Simulation summary

MgZn6O7 in No. 119, Fe_Zn (site 3 of 3), 16.7% Fe doping by DFT (r2SCAN) -> lattice constant a 3.245 Å, length of lattice vector c 31.64 Å, doped-site bond distance d_avg, averaged over the 4 nearest neighbours 1.979 Å, volumetric strain based on volume per atom 0.854 %
Co3NiGe8 in No. 5 by DFT (r2SCAN) -> lattice constant a 5.627 Å, b-axis lattice constant 10.78 Å, length of lattice vector c 5.627 Å, crystal density 7.943 g/cc, mean nearest-neighbour distance 2.444 Å, interaxial angle β in the conventional cell 90.06 deg
Zr4RhGe in No. 97, Y_Zr, site fraction 1/16 by DFT (r2SCAN) -> lattice constant a 6.633 Å, length of lattice vector c 5.480 Å, doped-site bond distance d_avg, averaged over the 15 nearest neighbours 3.290 Å, volumetric strain based on volume per atom 1.378 %
L12 Pd3Sn, Sb_Pd, site fraction 1/24 by DFT (r2SCAN) -> lattice constant a 4.028 Å, doped-site bond distance d_avg, averaged over the 12 nearest neighbours 2.884 Å, volumetric strain based on volume per atom 1.874 %
FeCoSi in P-62m by DFT (PBEsol) -> lattice constant a 5.856 Å, length of lattice vector c 3.369 Å, crystal density 7.113 g/cc, mean nearest-neighbour distance 2.286 Å, minimum interatomic distance 2.220 Å
LaGa3 in No. 194 by DFT (r2SCAN) -> lattice constant a 6.676 Å, length of lattice vector c 4.480 Å
CdZn3O4 in No. 121, Ga_Cd, site fraction 1/4 by DFT (r2SCAN) -> lattice constant a 4.667 Å, length of lattice vector c 9.247 Å, doped-site bond distance d_avg, averaged over the 4 nearest neighbours 1.889 Å, volumetric strain based on volume per atom -1.456 %
HfMn2Pt9 in No. 123 by DFT (r2SCAN) -> lattice constant a 3.948 Å, length of lattice vector c 11.81 Å
orthorhombic RuB2, Zn_Ru, site fraction 1/8 by DFT (r2SCAN) -> lattice constant a 2.850 Å, b-axis lattice constant 4.655 Å, length of lattice vector c 4.056 Å, doped-site bond distance d_avg, averaged over the 8 nearest neighbours 2.242 Å, volumetric strain based on volume per atom 0.067 %
InAl2PAs2 in P3m1, Hg substituting for Al (site 4 of 4), 1 in 16 by DFT (r2SCAN) -> lattice constant a 4.051 Å, length of lattice vector c 20.23 Å, doped-site bond distance d_avg, averaged over the 4 nearest neighbours 2.566 Å, volumetric strain based on volume per atom 0.676 %
Cd2Hg3S3Se2 in Imm2, Sb substituting for Se (site 2 of 2), 1 in 6 by DFT (r2SCAN) -> lattice constant a 4.243 Å, b-axis lattice constant 4.243 Å, doped-site bond distance d_avg, averaged over the 4 nearest neighbours 2.747 Å, volumetric strain based on volume per atom 1.208 %
Pt5Zn2Al in Pbam, Au substituting for Pt (next to 1 Al, 7 Pt and 4 Zn), 1 in 20 by DFT (r2SCAN) -> lattice constant a 5.418 Å, b-axis lattice constant 10.68 Å, length of lattice vector c 4.031 Å, doped-site bond distance d_avg, averaged over the 12 nearest neighbours 2.785 Å, volumetric strain based on volume per atom 0.471 %
AuAgIn4 in No. 123, Cd_Ag, site fraction 1/4 by DFT (r2SCAN) -> lattice constant a 4.673 Å, length of lattice vector c 6.657 Å, doped-site bond distance d_avg, averaged over the 8 nearest neighbours 2.949 Å, volumetric strain based on volume per atom 1.563 %
Mg2CdZnO4 in No. 123 by DFT (r2SCAN) -> lattice constant a 4.393 Å, length of lattice vector c 8.753 Å
antifluorite Mg2Si, Se_Si, site fraction 1/16 by DFT (r2SCAN) -> lattice constant a 6.346 Å, doped-site bond distance d_avg, averaged over the 8 nearest neighbours 2.888 Å, volumetric strain based on volume per atom 0.390 %
PtPd3Ni4 in No. 12, Au_Pd (next to 8 Ni and 4 Pd), site fraction 1/12 by DFT (r2SCAN) (remark: doubtful: the cells may differ in a second way, such as a distortion that only some of them made, so their differences needn't come from the stated change) -> lattice constant a 5.427 Å, b-axis lattice constant 5.405 Å, length of lattice vector c 7.651 Å, volumetric strain based on volume per atom 0.889 %
PtCuAl6 in No. 123, Ga_Al (site 1 of 3), site fraction 1/24 by DFT (r2SCAN) -> lattice constant a 3.954 Å, length of lattice vector c 7.639 Å, doped-site bond distance d_avg, averaged over the 12 nearest neighbours 2.852 Å, volumetric strain based on volume per atom 0.155 %
RuCuAl2 in No. 225, Ge_Al, site fraction 1/16 by DFT (r2SCAN) -> lattice constant a 5.942 Å, doped-site bond distance d_avg, averaged over the 8 nearest neighbours 2.548 Å, volumetric strain based on volume per atom 0.366 %
double perovskite Ca2NiWO6, S_O (site 3 of 3), site fraction 1/24 by hybrid DFT (HSE06) -> lattice constant a 5.430 Å, b-axis lattice constant 5.522 Å, length of lattice vector c 9.597 Å, doped-site bond distance d_avg, averaged over the 2 nearest neighbours 2.297 Å, volumetric strain based on volume per atom 3.436 %
SnPt3S4Se4 in No. 8 by rVV10 -> lattice constant a 12.21 Å, b-axis lattice constant 3.750 Å, length of lattice vector c 12.87 Å, crystal density 7.126 g/cc, mean nearest-neighbour distance 2.490 Å, interaxial angle β in the conventional cell 114.8 deg
stannite-type Cu2CdGeTe4, Sr_Cd, site fraction 1/4 by DFT (r2SCAN) -> lattice constant a 6.292 Å, length of lattice vector c 11.88 Å, doped-site bond distance d_avg, averaged over the 4 nearest neighbours 3.111 Å, volumetric strain based on volume per atom 2.603 %
Ga14PbAs12Sb3 in No. 8 by DFT (PBEsol) -> lattice constant a 7.172 Å, b-axis lattice constant 12.42 Å, length of lattice vector c 16.89 Å
AgCu5Sn2 in No. 25, Sb_Sn (site 2 of 2), 25% Sb doping by DFT (r2SCAN) -> lattice constant a 4.326 Å, b-axis lattice constant 5.778 Å, length of lattice vector c 4.823 Å, doped-site bond distance d_avg, averaged over the 12 nearest neighbours 2.862 Å, volumetric strain based on volume per atom 0.862 %
ScAu3O6 in No. 2, Pt_Au (site 1 of 3), site fraction 1/9 by DFT (r2SCAN) -> lattice constant a 4.374 Å, b-axis lattice constant 5.738 Å, length of lattice vector c 5.798 Å, doped-site bond distance d_avg, averaged over the 4 nearest neighbours 1.968 Å, volumetric strain based on volume per atom 0.028 %
Sr2ZrGeO6 in Fm-3m, Al substituting for Ge, 1 in 4 by DFT (r2SCAN) -> lattice constant a 7.928 Å, doped-site bond distance d_avg, averaged over the 6 nearest neighbours 1.908 Å, volumetric strain based on volume per atom 0.124 %
AgInSeTe in No. 160 by DFT (r2SCAN) -> lattice constant a 4.483 Å, length of lattice vector c 21.60 Å
CoNi2Cu3Al6 in No. 65 by DFT (PBEsol) -> lattice constant a 5.917 Å, b-axis lattice constant 17.19 Å, length of lattice vector c 2.876 Å
VPd3 in No. 221, Ni_Pd, site fraction 1/24 by DFT (r2SCAN) (remark: doubtful) -> lattice constant a 3.865 Å, doped-site bond distance d_avg, averaged over the 12 nearest neighbours 2.693 Å, volumetric strain based on volume per atom -0.898 %
GeSi7 in No. 166, Sb_Si (next to 6 Si), site fraction 1/28 by DFT (r2SCAN) -> lattice constant a 4.899 Å, length of lattice vector c 25.48 Å, doped-site bond distance d_avg, averaged over the 6 nearest neighbours 2.687 Å, volumetric strain based on volume per atom 2.399 %
Zr3Ti2Sb3 in No. 193 by DFT (r2SCAN) -> lattice constant a 8.290 Å, length of lattice vector c 5.582 Å
CaSeO4 in Cmce, S substituting for Se, 1 in 4 by hybrid DFT (HSE06) -> lattice constant a 7.187 Å, b-axis lattice constant 14.41 Å, length of lattice vector c 6.345 Å, doped-site bond distance d_avg, averaged over the 4 nearest neighbours 1.477 Å, volumetric strain based on volume per atom -2.274 %
LaFe2C2 in No. 70 by DFT (r2SCAN) -> lattice constant a 5.894 Å, b-axis lattice constant 8.584 Å, length of lattice vector c 9.399 Å, crystal density 7.671 g/cc, mean nearest-neighbour distance 2.117 Å, minimum interatomic distance 1.951 Å